C14 YMg2; GGA-PBE; density 2.92 g/cm³; signed distance to the hull of all other phases (positive above) 2 meV/atom; E_coh per atom 2.49 eV per atom; DOS at EF 1.14 per eV per atom
NaEuBO3 in C2/m; r²SCAN; largest atom-resolved magnetic moment 6.78 Bohr magnetons; magnetization 1.13 T; min(E_non-FM) − EFM 1 meV per magnetic atom